Task: estimate the r²SCAN+U result for Ca2Cu6Pt7AuO24 [No. 2].
Answer: B_0 212 GPa

Task: estimate the r²SCAN+rVV10 result for the (111) RhCuZn2Sb2 surface [No. 122].
Answer: γ_surf 1.11 J/m2

Q: What does r²SCAN give for Lu2BeSiO6 [No. 14]?
A: The shear modulus G is 100 GPa and the modulus of elasticity in tension is 259 GPa.

Q: What does r²SCAN+rVV10 give for TaMoTe3I [Pmmn]?
A: The mass density is 8.19 g/cm3 and the cohesion energy is 4.23 eV/atom.

Q: What does HSE06 give for CsHf8N10 [No. 160]?
A: The calculated band gap is 0.00 eV.

Q: What does r²SCAN+rVV10 give for CuAl5S8 [No. 164] (no spin)?
A: The mass density is 2.81 g/cm3 and the cohesion energy is 4.57 eV/atom.
Measurements on Cu0.5Al2.5S4 (alloy, spinel, Fd-3m) find a density of 3.06 g/cm³ (X-ray density).

Task: estimate the r²SCAN result for the (103) ScNi3 surface [No. 115].
Answer: γ_surf 2.10 J/m2

Task: estimate the r²SCAN+rVV10 result for Na3Si2B6 [P-3m1].
Answer: weighted surface energy of the Wulff shape 0.77 J/m2, dominant facet family's share of the equilibrium crystal shape (ECS) area 67 %, flatness of the Wulff polyhedron 3.65, crystal elongation from the Wulff construction 1, degree of sphericity of the equilibrium crystal habit 0.67 and E_f of a 5 nm nanoparticle 0.000 eV/atom

Q: What does HSE06 give for AgHg2AlO4 [No. 114]?
A: The calculated band gap is 2.95 eV.

Task: estimate the r²SCAN result for ScTiFe4Ge2 [P4/mmm].
Answer: B_0 122 GPa

Task: estimate the r²SCAN result for Mn2GeC [P63/mmc].
Answer: net magnetization 0.00 μB/atom

Q: What does r²SCAN give for the (010) Al5Si18C20PN4 surface [No. 6]?
A: The γ_surf is 2.95 J/m2.